Calculated properties

DFT (PBEsol) run on hexagonal ruthenium in P63/mmc, foreign Co atom on the (0001) crystal face, unreconstructed, with the B step (close-packed, with a triangular microfacet), on the vicinal (01-19) surface with terraces 10.5 Å wide on average, between A and B steps in turn, one Co per 8.1 Å of step, with Co attached to the step as an adatom finished: vertical position with respect to the bulk-terminated step edge (positive upward) = -0.32 Å, lateral distance from the unrelaxed step edge (positive towards the lower terrace) = 2.22 Å, d_min(Co-Ru) = 2.36 Å
r2SCAN (VASP) run on hexagonal cadmium selenide in P63mc, Na on an interstitial site at the deformation-type I2 stacking fault on (0001), charge +1 (remark: not checked against measurements; uncertain by about 0.01 eV from the potential step across the fault) finished: minimum segregation energy over sites in the planar fault, for the side of the polar fault on which the defect has the lower energy, negative if bound to the fault = 0.264 eV, dopant segregation energy at the most favorable site near the fault, taken from the side of the polar fault with the lower dopant energy, negative values meaning segregation is favored = 0.005 eV
r2SCAN meta-GGA run on amorphous Ga-Zn oxide (Ga:Zn = 1:1), Ga atom (with a share of the trapped electrons; neighbours O at 1.89, 1.89 and 1.90 Å; nearest metal Zn at 2.51 Å; 3.22 Å from the defect) at interstitial H (charge -1; as a hydroxyl; nearest metals Zn at 2.5 Å, Ga at 2.5 Å, Zn at 2.5 Å, Ga at 2.6 Å and Ga at 3.0 Å) (remark: not checked against measurements; a learned potential made the glass; metals trap two of the electrons; includes a lasting rearrangement of the glass; without the cell's charged background, about 0.2 eV higher per unit of positive charge; with the core hole its sign may differ) finished: initial-state Ga 1s core-level shift (CLS) from the mean Ga binding energy in the defect-free film = -0.37 eV, initial-state Ga 1s core-level binding energy shift relative to the same atom in the defect-free structure = -0.25 eV
r2SCAN+rVV10 run on clean C54-TiSi2(001), surface Si atom (bonded to 2 Si and 3 Ti, and to C of the adsorbate; 0.1 Å below the adsorbate-free surface's top heavy atom; one of 2 alike) beside intact adsorbed CF2, coverage 0.64 per nm² (remark: the thin slab distorts; the surface is metastable, as it has a lower form; at best metastable, as a reacted form is lower) finished: length of the shortest silicon–silicon bond = 2.40 Å, longest Si–Si bond = 2.50 Å, min. Si-Ti bond distance = 2.59 Å, distance from Si to its farthest bonded Ti neighbor = 2.68 Å, silicon–carbon bond distance to the adsorbate = 1.92 Å
rev-vdW-DF2 run on diffusion of the interstitial H in bulk NiAl (remark: the same calculation in r2SCAN missed its lab check) finished: activation energy for migration = 0.51 eV
DD-PBE0 run on Cl on O's site in amorphous In-Ga-Zn oxide (In:Ga:Zn = 1:4:1), Fermi level at the conduction band minimum, against ½Cl2 and ½O2 (remark: a learned potential made the glass; not checked against measurements) finished: standard deviation of the site-dependent formation energy for the charge state q = +1 = 0.50 eV
r2SCAN+rVV10//rev-vdW-DF2 run on CH3CH2OH* → CH3CHOH* + H* step on the (111) facet of Rh precovered with 1.3 hfac per nm², 1.57 nm² cell, hfac: hexafluoroacetylacetonate (remark: not checked against measurements; the slab's lower magnetic state isn't used) finished: ΔE_rxn (species adsorbed separately) = -0.02 eV
r2SCAN meta-GGA run on monoclinic hafnia, nearest-neighbor La_Hf–C_O pair, on the O site with 3 Hf neighbours at a mean 2.08 Å, net spin 1 μB at charge +2 and 2 μB at charge +1, in a metastable form at charge +2 (remark: it has rearranged away from the named sites; one charge is never the lowest (negative U); the host also self-traps holes; from an extrapolated curve; such barriers missed their lab check, and real ones can be far lower) finished: classical barrier to hole trapping by the defect in charge state +1, from configuration-coordinate curves = 0.04 eV
PBEsol on r2SCAN geometries run on hexagonal tantalum nitride in P-6m2, iron impurity atoms dissolved, rich limits set by the pure elements or spontaneous vacancies, ignoring other compounds (remark: the same calculation in r2SCAN missed its lab check; may not be converged with the cell's size; this route is in doubt) finished: activation energy for N-vacancy-mediated diffusion at equilibrium under Ta-rich conditions, referenced to the most stable site = 7.40 eV, activation energy for N-vacancy-mediated diffusion at equilibrium under N-rich conditions, referenced to the most stable site = 15.40 eV
r2SCAN+rVV10 run on B-doped silica glass with B/Si = 4/15 (simulated as Si30B8O72), reaction Si-O + NH3 → Si-NH2 + H-O of one molecule with one Si-O bond, at one 1.62 Å bond picked for a low transition state, with the attacked Si bonded to 4 O, and the leaving O to 1 B and 1 Si at an angle of 126° to the bond (remark: the glass is a bond-switching model) finished: change in zero-point energy on forming the prereaction complex from the gas-phase molecule and the empty glass = 0.08 eV
HSE06 on r2SCAN geometries run on amorphous Ga2O3, O atom (bonded to 3 Ga; 3.52 Å from the defect) at an O vacancy holding two H (charge +2; as one H on metal and a hydroxyl; the missing O was bonded to 3 Ga; nearest metals Ga at 1.9 Å, Ga at 2.3 Å, Ga at 2.5 Å, Ga at 2.7 Å and Ga at 2.9 Å) (remark: such values missed their lab check; a learned potential made the glass) finished: ¹⁷O C_Q = 4.90 MHz
HSE06 hybrid DFT run on monoclinic ZrO2 in P21/c, Ga on Zr's site next to Ge on Zr's site, in its lowest form at each charge (remark: its two charges lie on unlike sites or axes; not checked against measurements) finished: (-1/-3) thermodynamic transition level above the valence band edge = 3.98 eV, pressure dependence of the (-1/-3) level above E_V, d(E_T − E_V)/dP = 36 meV/GPa, pressure coefficient of the (-1/-3) transition level relative to the conduction band, as depth below the CBM = -39 meV/GPa
HSE06 hybrid DFT run on a Ga vacancy near the interface of Al2O3 on Ga-terminated GaAs(001), 6.1 Å into the GaAs from interface 1, the upper cation-terminated (001) face of GaAs against Al2O3, at a site bonded to 4 As, Fermi level at the VBM of GaAs, against α-Ga (remark: one site in one model; not converged with the cell's size; a hybrid's energy for a metal is a doubtful reference; not checked against measurements) finished: E_f (q = -2) = 4.58 eV, E_f (q = -3) = 5.27 eV
ωB97X-D3(BJ) run on product complex of the gas-phase ligand exchange Mo(CH2CHCH2)Cp(CO)2 + SiH2I2 → MoCpI(CO)2 + SiH2ICH2CHCH2, singlet finished: Mo–C distance (bond broken in the reaction) = 2.27 Å, Mayer bond order for the molybdenum–carbon bond that undergoes cleavage in the reaction = 1.24, Si–I distance (bond broken in the reaction) = 5.71 Å, Mayer bond order for the silicon–iodine bond that undergoes cleavage in the reaction = 0.00, d(Mo–I) for the bond formed by the reaction = 2.81 Å, Mayer bond order (MBO) of the Mo–I bond created during the reaction = 0.92
r2SCAN meta-GGA run on rhombohedral germanium telluride in R3m, polar rhombohedral structure, in uniaxial strain normal to (0001), lateral lattice held finished: strain energy at 15% tensile strain = 32.4 meV atom⁻¹, strain energy at 18% tensile strain = 41.6 meV atom⁻¹, strain energy at 21% tensile strain = 50.6 meV atom⁻¹, strain energy at 24% tensile strain = 59.5 meV atom⁻¹
RPBE on r2SCAN geometries run on Au substituted at the W position in non-crystalline WSi2, mean over sites (remark: not checked against measurements; a learned potential made the glass; sites were chosen for an easy hop of the host's atom) finished: migration energy for exchange with a neighbouring W vacancy = 0.73 eV
r2SCAN ΔSCF on r2SCAN+rVV10 geometries run on α-cristobalite SiO2(101) surface with 4.9 single silanol groups per nm², C atom (bonded to 2 H, C and Al; C-C 1.54 Å, C-Al 1.95 Å) of intact adsorbed AlEt2Cl, coverage 0.61 per nm² (remark: its lab check passed, but had no case like this) finished: binding energy E_b of the carbon 1s level with respect to the vacuum level of the surface without adsorbates (calibrated to one measured line) = 288.68 eV
r2SCAN-D4//rev-vdW-DF2 run on solid C4ClF10Sb (SMILES FC(F)(F)[C](F)(F)[Sb]([Cl])[C](F)(F)C(F)(F)F), molecular crystal, space group P21/c, 4 formula units per primitive cell (remark: the same calculation in rev-vdW-DF2 missed its lab check on differences between like compounds; melting and decomposition are ignored; the crystal's bond lengths may be wrong, to judge by measurements) finished: log10 of the -50 °C saturation vapor pressure in Pa = 0.6, log10 of the 0 °C saturation vapor pressure in Pa = 3.5, log10 of the 25 °C saturation vapor pressure in Pa = 4.6, log10 of the 50 °C saturation vapor pressure in Pa = 5.6, sublimation point at 1 Torr = 247 K
LAK on r2SCAN geometries run on amorphous 2:1:3 indium-gallium-zinc oxide, Zn atom (bonded to 3 O and 1 H; to 4 O without the defect; 1.72 Å from the defect) at an O vacancy holding one H (charge +1; as H on metal; the missing O was bonded to 1 Ga and 3 Zn; nearest metals Zn at 1.8 Å, Zn at 2.0 Å, Zn at 2.3 Å, Ga at 2.9 Å and Zn at 3.4 Å) (remark: such values missed their lab check; a learned potential made the glass) finished: ⁶⁷Zn NMR quadrupolar coupling parameter C_Q = -9.3 MHz
optB88-vdW//rev-vdW-DF2 run on reaction SiH* → H* + Si* on Si-terminated Mo3Si(110) precovered with 17.7 F per nm², 1.35 nm² cell (remark: not checked against measurements; the surface itself rearranges; the layer rearranges into a higher form than its reference, and a lower one may exist; an adsorbed state may be short-lived) finished: ΔE_rxn (species adsorbed separately) = 1.15 eV
DFT (PBEsol) run on bare Ir(111), band of the C-H stretch of CH bonded to two C and Ru (the higher in wavenumber of 2 such; 6 modes per cell) at the reacting site after the step Ru(EtCp)2 → C14H17Ru* + H* (Ru(EtCp)2 dissociates at a C-H bond of an ethyl's CH3), 1.0 nm² cell (remark: not checked against measurements; the product may have lower forms) finished: I_IR per cell (E ⊥ surface) = 4.4 km/mol
HSE06 hybrid DFT run on monoclinic BiSbTe3 in P2/m, Br_Te center, an ordered alloy, on the 1e site with 2 Sb + 4 Bi neighbours at a mean 3.23 Å finished: nearest-neighbour distance d_NN of Br (neighbour: Bi), charge +1 = 3.27 Å, off-centre displacement of the Br atom at charge +1 = 0.00 Å
r2SCAN meta-GGA run on gallium arsenide, nearest-neighbor H_i–N_As pair, net spin 0 μB at charge +1 and 1 μB at charge 0 finished: ΔQ (+1/0) = 3.91 amu^½ Å, maximum ionic displacement between the +1 and 0 charge states = 0.43 Å
HSE06 ΔSCF run on Si3N4 on the polar faces of Al0.25Ga0.75N, Al atom (bonded to 3 N at 1.87 to 1.88 Å and 1 Se at 2.38 Å; bonded to the added Se; 1.0 Å into the Al0.25Ga0.75N from the interface at the metal face (0001) of Al0.25Ga0.75N) at an N dangling bond (backed by two Si and one Al) with Se in place of the N (charge 0; 1.4 Å into the amorphous Si3N4 from the interface at the metal face (0001) of Al0.25Ga0.75N) in a stack (remark: atoms' shifts narrowly missed their lab check; one small model of the interface; the frozen core made Al's shifts 12% off in test molecules) finished: Al 2p core-level shift relative to the mean binding energy inside defect-free Al0.25Ga0.75N = 0.00 eV
LAK on r2SCAN geometries run on amorphous In-Ga-Zn oxide (In:Ga:Zn = 3:2:1), O atom (bonded to 1 In, 1 Ga and 1 Zn at 1.84 to 2.13 Å), defect-free, quenched sample 4 (remark: such values missed their lab check; a learned potential made the glass) finished: ¹⁷O C_Q = 3.95 MHz
rev-vdW-DF2 run on the reaction Cu(hfac)(vtms)* → Cu(hfac)* + vtms* on Al-terminated θ-CuAl2(001) precovered with 1.6 hfac per nm², 1.83 nm² cell, hfac: hexafluoroacetylacetonate, vtms: vinyltrimethylsilane, SiC5H12 (remark: the surface itself rearranges; the layer rearranges into a higher form than its reference, and a lower one may exist; further bonds break past the saddle) finished: Cu-C bond length in the transition state (breaking bond) = 3.53 Å, ν_imag of the transition state (magnitude, slab frozen) = 63 cm^-1, net Bader charge on the adsorbate in the activated complex = -2.64 e, ZPE correction to E_a,fwd = -0.05 eV
r2SCAN meta-GGA run on amorphous In-Zn oxide (In:Zn = 1:1), Zn atom (bonded to 5 O; 3.93 Å from the defect) at interstitial H (charge -1; as H on metal; nearest metals Zn at 1.6 Å, In at 2.0 Å, Zn at 2.4 Å, Zn at 2.7 Å and Zn at 3.1 Å) (remark: not checked against measurements; a learned potential made the glass; usually not the lowest form at this charge; includes a lasting rearrangement of the glass; without the cell's charged background, about 0.2 eV higher per unit of positive charge; with the core hole its sign may differ) finished: initial-state Zn 1s core-level shift (CLS) from the mean Zn binding energy in the defect-free film = -0.22 eV, initial-state Zn 1s core-level binding energy shift relative to the same atom in the defect-free structure = 0.14 eV
harmonic transition-state theory on r2SCAN+rVV10//rev-vdW-DF2 run on reaction Pt(CH3)3(Cp)* → Pt(CH3)2(Cp)* + CH3* on Si-terminated PtSi(011) (axes b < a < c) precovered with 2.5 H per nm², 1.58 nm² cell (remark: the same calculation in rev-vdW-DF2 missed its lab check on clean surfaces' barriers; only an estimate, as no saddle converged; may be too fast, as any rise to the separated fragments isn't counted) finished: log10 k_f(200 °C) in s⁻¹ = 7.7, log10 k_f(300 °C) in s⁻¹ = 8.6, log10 k_f(400 °C) in s⁻¹ = 9.3
ωB97X-D3(BJ) run on gas-phase abstraction pathway from RuCl4 + CH3 to RuCl3 + CH3Cl (remark: a ground state's spin is unsure) finished: entropy of reaction at 298 K and 1 bar = 29.6 J/(mol K), zero-point energy correction to the reaction enthalpy = 17.7 kJ/mol
r2SCAN-D4//ωB97X-D3(BJ) run on post-reactive complex for Hf(CH3O)4 + AlCl3 → Hf(CH3O)3Cl + Al(CH3O)Cl2 (ligand exchange, gas phase), singlet (remark: not checked against measurements) finished: enthalpy at 298 K with respect to the infinitely separated reactants = -254.3 kJ/mol
r2SCAN on r2SCAN+rVV10 geometries run on a free-standing (001) film of 6 cation layers cut from α-PbO2-type (Pbcn) SnO2, indexed on a 4.7 × 5.7 × 5.2 Å cell, 2×1 cell, with 3 HF taken up on each face per 54 Å² cell (remark: not checked against measurements; sensitive to the arrangement of H) finished: magnitude of the vacuum-level step across the film = 0.00 eV
r2SCAN meta-GGA run on an O vacancy with added N near the interface of SiO2 on Si(001) (model 2), 0.8 Å into the Si from interface 1 (remark: one site in one model; includes a wider rearrangement of the stack; its depth differs with its charge; not checked against measurements) finished: energy gain on capture of a free N atom (positive if bound) without change of the charge state 0 = 5.79 eV, nitrogen binding energy referenced to the free atom for a Fermi level at the silicon valence band edge (positive when bound) = 6.04 eV, E_bind (isolated N atom reference, E_F = E_V + E_g/2 of Si, > 0 if bound) = 5.79 eV, energy required to remove N as a free atom with E_F at the bottom of the Si conduction band = 5.79 eV